Calculated properties

YZn$_{2}$Ge$_{2}$ (space group P-3m1, no. 164)
functional: GGA-PBEsol
formation energy from the elements: -0.39 eV atom⁻¹

VAs2 (space group P6422)
functional: HSE06
formation energy from the elements: -0.01 eV atom⁻¹

Sc$_{3}$Sb$_{2}$Se (space group Immm, no. 71)
functional: r²SCAN
formation energy from the elements: -1.37 eV atom⁻¹

Sr3In4O9 (space group R32)
functional: PBEsol+D3
formation energy from the elements: -2.21 eV atom⁻¹

BaWSe$_{4}$ (space group I4$_{1}$/a, no. 88)
functional: LDA
formation energy from the elements: -0.75 eV atom⁻¹

LaZnGa (space group Imm2, no. 44)
functional: BLYP
remark: doubtful: it includes the strain energy of another functional's geometry
formation energy from the elements: -0.50 eV atom⁻¹

ScPdAg (space group P6$_{3}$/mmc, no. 194)
functional: r²SCAN
formation energy from the elements: -0.59 eV atom⁻¹

LaPdZn$_{2}$Al (space group Imm2, no. 44)
functional: r²SCAN
formation energy from the elements: -0.58 eV atom⁻¹

TaAlW2 (space group Fm-3m)
functional: HSE06
remark: doubtful: it includes the strain energy of another functional's geometry
formation energy from the elements: 0.17 eV atom⁻¹

Ru2NiAl3 (space group Cmmm)
functional: SevenNet-l3i5 (machine-learned potential)
formation energy from the elements: -0.73 eV atom⁻¹

GaAl$_{5}$ (space group P-3m1, no. 164)
functional: GGA-PBEsol
formation energy from the elements: 0.00 eV atom⁻¹

ordered Sc$_{0.25}$In$_{0.25}$Ga$_{0.5}$N (space group I-4, no. 82)
functional: r²SCAN
formation energy from the elements: -0.77 eV atom⁻¹

SrMg$_{2}$InAl (space group I4mm, no. 107)
functional: MS-B86bl
remark: doubtful: it includes the strain energy of another functional's geometry
formation energy from the elements: -0.22 eV atom⁻¹

BeCd$_{3}$Te$_{4}$ (space group P-43m, no. 215)
functional: SCAN
remark: doubtful: it includes the strain energy of another functional's geometry
formation energy from the elements: -0.44 eV atom⁻¹

ZnLaRu$_{2}$Ge$_{2}$ (space group P4mm, no. 99)
functional: r²SCAN
formation energy from the elements: -0.46 eV atom⁻¹

RbAgPo (space group P4/nmm, no. 129)
functional: SOGGA
formation energy from the elements: -0.41 eV atom⁻¹

Hf$_{2}$SnS$_{3}$Te$_{3}$ (space group P3m1, no. 156)
functional: vdW-DF3-opt2
formation energy from the elements: -0.91 eV atom⁻¹

LaZn$_{2}$GaAl (space group Imm2, no. 44)
functional: rMS-RPBEl
remark: doubtful: it includes the strain energy of another functional's geometry
formation energy from the elements: -0.51 eV atom⁻¹

CaSiF6 (space group R-3)
functional: LDA
remark: doubtful: it includes the strain energy of another functional's geometry
formation energy from the elements: -3.81 eV atom⁻¹
lab value: CaSiF6 (tetragonal): formation enthalpy = -2824 kJ/mol (298.15 K)

Rh3Sn (space group Pm-3m)
functional: rSCAN
formation energy from the elements: -0.26 eV atom⁻¹

Ta$_{4}$CuGa (space group I422, no. 97)
functional: MS2
remark: doubtful: it includes the strain energy of another functional's geometry
formation energy from the elements: -0.13 eV atom⁻¹

Y3Sc2AlN6 (space group P3m1)
functional: r²SCAN
formation energy from the elements: -1.82 eV atom⁻¹

MgAl$_{2}$Se$_{4}$ (space group R-3m, no. 166)
functional: LDA
remark: doubtful: it includes the strain energy of another functional's geometry
formation energy from the elements: -0.98 eV atom⁻¹

ordered Ta$_{0.5}$Nb$_{2.5}$Si$_{2}$ (space group P4/m, no. 83)
functional: PET-OMat-S (machine-learned potential)
formation energy from the elements: -0.65 eV atom⁻¹